Calculated properties

compound, symmetry, case, method, result
Al2Ga2In3As7, "R3m, No. 160", +1% (0001) biaxial strain, PBEsol, volume 25.4 Å³/atom
SnMnCs2Te4, "Fddd, No. 70", "uniaxially strained by +3.6% along [010], zero transverse strain", MACE-MPA-0 (machine-learned potential), "energy relative to the unstrained cell 2.052 meV/atom; uniaxial stress, positive in tension 0.408 GPa"